DFT results

At the r2SCAN level, a neutral iron-site vacancy in Cu3DyFe4O12 (Im-3, #204) (supercell of 40 atoms) shows an average DOS within approximately ±0.4 eV of the Fermi level of 0.395 states/eV per atom, a spin polarization near the Fermi level of -46.90 %, a M_tot per cell of 29.59 μB and a largest single-site spin moment (m_max) of 4.896 μB.
At the PBEsol level, a neutral hafnium-site vacancy (next to 5 Ge, 5 Hf and 5 Ti) in Ge6Hf5Ti5 (Amm2, #38) (supercell of 32 atoms) shows an average DOS within approximately ±0.4 eV of the Fermi level of 0.620 states/eV per atom.
According to PBEsol, Lu5S4ScSe4 (P1, #1) has an average DOS within approximately ±0.4 eV of the Fermi level of 0.245 states/eV per atom and an enthalpy of mixing ΔH_mix from the C2/m end members Sc3Se2S2 and Lu3Se2S2 of 1.234 meV/atom.
At the r2SCAN level, Al2TaTi (P4/mmm, #123) shows an average DOS within approximately ±0.4 eV of the Fermi level of 0.605 states/eV per atom.